Computed values

SiC in P6_3mc, W_Si at the Si core of the basal-plane 90° Shockley partial dislocation, 4H polytype, Burgers vector 1/3⟨1-100⟩, line along ⟨11-20⟩, glide plane (0001), core structure: glide set, with the double-period reconstruction, one defect per 12.3 Å of line by HSE06 on r²SCAN geometries (remark: not checked against measurements) → charge transition level ε(+1/0) in the bulk, relative to the VBM 1.69 eV, charge transition level ε(0/-1) in the bulk, relative to the VBM 3.13 eV